compound & space group & system & functional & remark & result \\
\hline
Ga₃Ni₄Ge & P4/mmm & - & SevenNet-l3i5 (machine-learned potential) & doubtful: it relaxed to a cell whose proportions differ from the given one's by over 8% & lowest Γ-point phonon frequency excluding acoustic modes (imaginary reported as negative) 58.75 cm^-1 \\
HfSn₂Te₆ & C2/m & - & rVV10 & - & lowest Γ-point phonon frequency excluding acoustic modes (imaginary reported as negative) 24.85 cm^-1 \\
MoAs₂ & C2/m & shear strain of +2.25% between the [001] and [010] directions & PET-MAD-S 1.6 (machine-learned potential) & - & lowest Γ-point phonon frequency excluding acoustic modes (imaginary reported as negative) 139.4 cm^-1 \\
Cu₄Ca₄SbAs₃ & I4mm & P = 10 GPa & DFT-PBEsol & - & lowest Γ-point phonon frequency excluding acoustic modes (imaginary reported as negative) 77.40 cm^-1 \\
HfZrS3Se & Pm & +2% uniaxial strain along [001] & HSE06+D3 & - & lowest Γ-point phonon frequency excluding acoustic modes (imaginary reported as negative) 61.38 cm^-1 \\
NiAs-type TiS & - & uniaxially strained by -3.6% along [11̄00] & DFT-r2SCAN & - & lowest Γ-point phonon frequency excluding acoustic modes (imaginary reported as negative) 241.2 cm^-1 \\
YPt6Sb & P4/mmm & - & DFT-PBEsol & - & lowest Γ-point phonon frequency excluding acoustic modes (imaginary reported as negative) 55.22 cm^-1 \\
Al₃W₃Nb₂TaTi₃ & Imm2 & - & DFT-r2SCAN & - & lowest Γ-point phonon frequency excluding acoustic modes (imaginary reported as negative) 86.86 cm^-1 \\
VPd3 & Pm-3m & +2.25% uniaxial strain along [111] & HISS & not the ground state; doubtful & lowest Γ-point phonon frequency excluding acoustic modes (imaginary reported as negative) 122.3 cm^-1 \\
Zn₂InNi₂Ca & P3̄m1 & with the lattice vectors of CaNi₂AgZn₂ & DFT-HSE06 & - & lowest Γ-point phonon frequency excluding acoustic modes (imaginary reported as negative) 97.81 cm^-1 \\
HgZnGe2Bi4 & I-4 & - & SevenNet-l3i5 (machine-learned potential) & - & lowest Γ-point phonon frequency excluding acoustic modes (imaginary reported as negative) 10.73 cm^-1 \\
NbRb₂F₄ & I4/mmm & with the lattice vectors of Cs₂NbF₄ & PET-MAD-S 1.6 (machine-learned potential) & - & lowest Γ-point phonon frequency excluding acoustic modes (imaginary reported as negative) -51.10 cm^-1 \\
In2Ga2Se3Te & Cm & -1% biaxial strain in the (100) plane & rVV10 & - & lowest Γ-point phonon frequency excluding acoustic modes (imaginary reported as negative) 40.80 cm^-1 \\
Mn₃Nb₂Si & R3̄m & - & MACE-MPA-0 (machine-learned potential) & - & lowest Γ-point phonon frequency excluding acoustic modes (imaginary reported as negative) 97.63 cm^-1 \\
CdIrSr₂ & Cm & - & DFT-r2SCAN & - & lowest Γ-point phonon frequency excluding acoustic modes (imaginary reported as negative) 76.95 cm^-1 \\
Se & C2/m & - & HSE06+D3(BJ) & - & lowest Γ-point phonon frequency excluding acoustic modes (imaginary reported as negative) -75.67 cm^-1 \\
Nb₅Ti & Cmmm & - & DFT-PBEsol & - & lowest Γ-point phonon frequency excluding acoustic modes (imaginary reported as negative) 108.9 cm^-1 \\
ZnNb₄C₂S & P6̄m2 & - & SevenNet-0 (machine-learned potential) & - & lowest Γ-point phonon frequency excluding acoustic modes (imaginary reported as negative) 46.02 cm^-1 \\
Cd4SSeTe2 & P3m1 & - & DFT-r2SCAN & - & lowest Γ-point phonon frequency excluding acoustic modes (imaginary reported as negative) 23.71 cm^-1; Tr(κ_L)/3 at 300 K 3.469 W/m-K; κ_lat ⊥ c at 300 K 3.684 W/m-K; c-axis component of the lattice thermal conductivity tensor at 300 K 3.040 W/m-K; isotopically pure lattice thermal conductivity κ_pure at 300 K, averaged over x, y and z 3.517 W/m-K \\
Sn₃TiSe₈ & P2/m & uniaxially strained by +3.6% along [100] & r2SCAN+D3(BJ) & - & lowest Γ-point phonon frequency excluding acoustic modes (imaginary reported as negative) -83.99 cm^-1 \\
PbZnS2 & R-3m & - & DFT-PBEsol & - & lowest Γ-point phonon frequency excluding acoustic modes (imaginary reported as negative) 21.81 cm^-1 \\
Al₂GaSb₃ & I4̄m2 & P = 0.5 GPa & PET-OMat-S (machine-learned potential) & - & lowest Γ-point phonon frequency excluding acoustic modes (imaginary reported as negative) 59.15 cm^-1; Tr(κ_L)/3 at 300 K 29.83 W/m-K; κ_lat ⊥ c at 300 K 32.19 W/m-K; isotopically pure lattice thermal conductivity κ_pure at 300 K, averaged over x, y and z 30.31 W/m-K \\
In₂Au₃Zr₂ & R3̄m & - & DFT-PBEsol & - & lowest Γ-point phonon frequency excluding acoustic modes (imaginary reported as negative) 20.23 cm^-1 \\
Hf2VC2 & R-3m & - & DFT-HSE06 & - & lowest Γ-point phonon frequency excluding acoustic modes (imaginary reported as negative) 65.66 cm^-1 \\
Hf3Se2 & I4/mmm & +1.5% uniaxial strain along [110] & r2SCAN+D3(BJ) & - & lowest Γ-point phonon frequency excluding acoustic modes (imaginary reported as negative) 71.54 cm^-1 \\
Si2CGe & Fmm2 & - & MACE-MPA-0 (machine-learned potential) & - & lowest Γ-point phonon frequency excluding acoustic modes (imaginary reported as negative) 138.6 cm^-1 \\
AlLiSe₂ & P4̄m2 & - & r2SCAN+rVV10 & - & lowest Γ-point phonon frequency excluding acoustic modes (imaginary reported as negative) 131.3 cm^-1 \\
Sr2CN2BrI & Cm & - & PET-MAD-S 1.6 (machine-learned potential) & - & lowest Γ-point phonon frequency excluding acoustic modes (imaginary reported as negative) 62.16 cm^-1 \\
Zr3SeTe5 & P3m1 & - & rVV10 & - & lowest Γ-point phonon frequency excluding acoustic modes (imaginary reported as negative) 20.75 cm^-1 \\
Zr3S2Se4 & P-3m1 & +2% biaxial strain in the (0001) plane, other dimensions held & rVV10+SOC & - & lowest Γ-point phonon frequency excluding acoustic modes (imaginary reported as negative) 19.35 cm^-1 \\
HfNbCSn & P-6m2 & - & PET-MAD-S 1.6 (machine-learned potential) & - & lowest Γ-point phonon frequency excluding acoustic modes (imaginary reported as negative) 59.41 cm^-1 \\
SnMoO₄ & P2₁3 & biaxial ε_∥ = +3%, (001) plane & DFT-r2SCAN & - & lowest Γ-point phonon frequency excluding acoustic modes (imaginary reported as negative) 40.20 cm^-1; average high-frequency dielectric constant 4.130; long-wavelength index of refraction (isotropic average) 2.032 \\